Computed values

crystal	case	theory	remark	result
adsorbate-free W(110)	Cl atom (in Cl2Mo; bonded to Mo, and to W of the surface; one of 2 alike) of reacted MoCl5 (split into Cl2Mo (on W) and 3 × Cl (on W)), areal coverage of 0.88 per square nanometer	r2SCAN+rVV10	other products may be lower	internuclear distance of the chlorine-molybdenum bond 2.37 angstrom; adsorbate–substrate bond distance d(Cl–W) 2.55 angstrom; vertical position with respect to the top non-H surface atom prior to adsorption 2.6 angstrom
adsorbate-free Mo(110)	Cl atom (in Cl3Mo; bonded to Mo, and to Mo of the surface) of the adsorbed product of the step MoCl4* → MoCl3* + Cl* (earlier: MoCl5 dissociates at its bond to Cl), areal coverage of 0.89 per square nanometer	r2SCAN+rVV10	the product may have lower forms	internuclear distance of the chlorine-molybdenum bond 2.46 angstrom; adsorbate–substrate bond distance d(Cl–Mo) 2.51 angstrom; vertical position with respect to the top non-H surface atom prior to adsorption 2.6 angstrom
hydroxylated monoclinic HfO2(-111), with 2.3 terminal OH and 2.3 bridging OH per nm²	Cl atom (bonded to Mo) of intact adsorbed MoO2Cl2, coverage 0.76 per nm²	r2SCAN+rVV10	-	internuclear distance of the chlorine-molybdenum bond 2.30 angstrom; vertical position with respect to the top non-H surface atom prior to adsorption 2.8 angstrom
am-InGaZnO4 with a surface OH concentration of 6.9 per nm²	Cl atom (in ClMoO2; bonded to Mo) of reacted MoO2Cl2 (split into ClMoO2 (on O) and Cl (on Ga)), areal coverage of 0.86 per square nanometer	r2SCAN+rVV10	one small patch, and a learned potential made the glass; the surface is metastable, as it has a lower form; other products may be lower	internuclear distance of the chlorine-molybdenum bond 2.27 angstrom; vertical position with respect to the top non-H surface atom prior to adsorption 2.5 angstrom
adsorbate-free (111) surface of CoSi2 with Si/Co/Si as its top three atomic layers	Cl atom (bonded to Mo) of intact adsorbed MoO2Cl2, areal coverage of 0.91 per square nanometer	r2SCAN+rVV10	partly dissociated, with a bond stretched by over 18%	internuclear distance of the chlorine-molybdenum bond 2.34 angstrom; vertical position with respect to the top non-H surface atom prior to adsorption 3.1 angstrom
bare, unpassivated (10-10) GaN	Cl atom (in Cl2MoO2; bonded to Mo, and to Ga of the surface) of reacted MoO2Cl2 (split into ClMoO2 (on Ga and N) and Cl (on Ga)), areal coverage of 1.01 per square nanometer	r2SCAN+rVV10	other products may be lower	internuclear distance of the chlorine-molybdenum bond 2.89 angstrom; adsorbate–substrate bond distance d(Cl–Ga) 2.21 angstrom; vertical position with respect to the top non-H surface atom prior to adsorption 2.2 angstrom
bare, unpassivated (100) MgO	Cl atom (bonded to Mo) of intact adsorbed MoO2Cl2, areal coverage of 0.71 per square nanometer	r2SCAN+rVV10	a bond of the surface opens	internuclear distance of the chlorine-molybdenum bond 2.31 angstrom; vertical position with respect to the top non-H surface atom prior to adsorption 4.7 angstrom
hydroxylated hexagonal La2O3(0001), with 10.0 OH per nm²	Cl atom (in ClMoO2; bonded to Mo) of the adsorbed product of the step O-H* + MoO2Cl2 → O-MoO2Cl* + HCl, coverage 0.83 per nm²	r2SCAN+rVV10	one of several forms of this termination; the surface is metastable, as it has a lower form; the product may have lower forms	internuclear distance of the chlorine-molybdenum bond 2.47 angstrom; vertical position with respect to the top non-H surface atom prior to adsorption 1.9 angstrom
(0001) surface of β-Si3N4 with NH2 and NH coverages of 6.0 and 6.0 nm⁻²	Cl atom (in Cl4Mo; bonded to Mo; one of 4 alike) of the adsorbed product of the step N-H* + MoCl5 → N-MoCl4* + HCl, areal coverage of 0.67 per square nanometer	r2SCAN+rVV10	the product may have lower forms	internuclear distance of the chlorine-molybdenum bond 2.35 angstrom; vertical position with respect to the top non-H surface atom prior to adsorption 2.2 angstrom
bare, unpassivated (110) RuAl	Cl atom (in Cl4Mo; bonded to Mo, and to Ru of the surface; one of 2 alike) of reacted MoCl5 (split into Cl4Mo (on Al and Ru) and Cl (on Al and Ru)), areal coverage of 1.00 per square nanometer	r2SCAN+rVV10	other products may be lower	internuclear distance of the chlorine-molybdenum bond 2.44 angstrom; adsorbate–substrate bond distance d(Cl–Ru) 2.57 angstrom; vertical position with respect to the top non-H surface atom prior to adsorption 2.5 angstrom
bare Ru(0001)	Cl atom (bonded to Mo, and to 2 Ru of the surface; one of 2 alike) of intact adsorbed MoO2Cl2, coverage 0.99 per nm²	r2SCAN+rVV10	partly dissociated, with a bond stretched by over 18%; at best metastable, as a reacted form is lower	internuclear distance of the chlorine-molybdenum bond 2.70 angstrom; minimum Cl–Ru bond distance to the substrate 2.53 angstrom; longest Cl–Ru bond length to the surface 2.59 angstrom; vertical position with respect to the top non-H surface atom prior to adsorption 2.2 angstrom
adsorbate-free Co(0001)	Cl atom (in Cl3MoO; bonded to Mo, and to Co of the surface; one of 2 alike) of the adsorbed product of the step MoOCl4 → MoOCl3* + Cl*, areal coverage of 1.19 per square nanometer	r2SCAN+rVV10	the product may have lower forms	internuclear distance of the chlorine-molybdenum bond 2.37 angstrom; adsorbate–substrate bond distance d(Cl–Co) 2.52 angstrom; vertical position with respect to the top non-H surface atom prior to adsorption 2.5 angstrom
adsorbate-free Cu(111)	Cl atom (in Cl3MoO; bonded to Mo) of reacted MoOCl4 (split into Cl3MoO (on Cu) and Cl (on Cu)), areal coverage of 1.14 per square nanometer	r2SCAN+rVV10	other products may be lower	internuclear distance of the chlorine-molybdenum bond 2.30 angstrom; vertical position with respect to the top non-H surface atom prior to adsorption 4.2 angstrom
Si(111) slab with every first-layer Si singly terminated by H	Cl atom (in Cl2HMoO2; bonded to Mo; one of 2 alike) of reacted MoO2Cl2 (split into Cl2MoO (on H and Si) and O (on Si)), areal coverage of 0.87 per square nanometer	r2SCAN+rVV10	other products may be lower	internuclear distance of the chlorine-molybdenum bond 2.36 angstrom; vertical position with respect to the top non-H surface atom prior to adsorption 3.1 angstrom
adsorbate-free Pt(111)	Cl atom (in Cl2MoO; bonded to Mo; one of 2 alike) of the adsorbed product of the step MoO2Cl2 → MoOCl2* + O*, areal coverage of 0.94 per square nanometer	r2SCAN+rVV10	the program warned about the relaxation's electronic state; the product may have lower forms	internuclear distance of the chlorine-molybdenum bond 2.28 angstrom; vertical position with respect to the top non-H surface atom prior to adsorption 3.0 angstrom
hydroxyl-covered β-Ga2O3(010) slab with 5.8 terminal and 5.8 bridging OH per nm² of surface	Cl atom (in ClMoO2; bonded to Mo) of the adsorbed product of the step O-H* + MoO2Cl2 → O-MoO2Cl* + HCl, areal coverage of 0.73 per square nanometer	r2SCAN+rVV10	the product may have lower forms	internuclear distance of the chlorine-molybdenum bond 2.32 angstrom; vertical position with respect to the top non-H surface atom prior to adsorption 2.1 angstrom
adsorbate-free Al(111)	Cl atom (bonded to Mo, and to Al of the surface; one of 2 alike) of intact adsorbed MoO2Cl2, areal coverage of 0.91 per square nanometer	r2SCAN+rVV10	partly dissociated, with a bond stretched by over 18%; at best metastable, as a reacted form is lower	internuclear distance of the chlorine-molybdenum bond 2.69 angstrom; adsorbate–substrate bond distance d(Cl–Al) 2.39 angstrom; vertical position with respect to the top non-H surface atom prior to adsorption 2.6 angstrom
(101) face of alpha-cristobalite SiO2 carrying 4.9 hydroxyls per square nanometre as single silanols	Cl atom (in Cl3HMoO; bonded to Mo; one of 3 alike) of the adsorbed product of the step O-MoCl4* + H2O → O-MoCl3(OH)* + HCl (earlier: MoCl5 binds at O-H and loses Cl as HCl), areal coverage of 0.61 per square nanometer	r2SCAN+rVV10	the product may have lower forms	internuclear distance of the chlorine-molybdenum bond 2.28 angstrom; vertical position with respect to the top non-H surface atom prior to adsorption 1.4 angstrom
bare monoclinic ZrO2(-111)	Cl atom (in ClMoO2; bonded to Mo) of the adsorbed product of the step MoO2Cl2 → MoO2Cl* + Cl*, coverage 0.75 per nm²	r2SCAN+rVV10	the product may have lower forms	internuclear distance of the chlorine-molybdenum bond 2.26 angstrom; vertical position with respect to the top non-H surface atom prior to adsorption 3.2 angstrom